Computed values

| Compound | Symmetry | Case | Theory | Direction-averaged hole mass from HSE06 [m_e] |
|---|---|---|---|---|
| Cd3Te2S | P31m | carriers: both | HSE06 with spin-orbit coupling where it matters, averaged at 300 K, over all directions | 0.36 |
| K6NaMg7H8F13 | P4mm | - | HSE06 with spin-orbit coupling where it matters, averaged at 300 K, over all directions | 0.92 |
| alpha-zirconium nitride chloride | - | - | HSE06 with spin-orbit coupling where it matters, averaged at 300 K, over all directions | 0.71 |
| HgZnBe2Te4 | No. 115 | - | HSE06 with spin-orbit coupling where it matters, averaged at 300 K, over all directions | 0.32 |
| Sr8BiSb3Se2 | No. 5 | carriers: both | HSE06 with spin-orbit coupling where it matters, averaged at 300 K | 0.39 |
| α-zinc phosphide | No. 137 | carriers: both | HSE06 with spin-orbit coupling where it matters, averaged at 300 K | 0.46 |
| rock-salt silver chloride | - | - | HSE06 with spin-orbit coupling where it matters, averaged at 300 K | 0.82 |
| CsK2P | No. 186 | - | HSE06 with spin-orbit coupling where it matters, averaged at 300 K | 2.19 |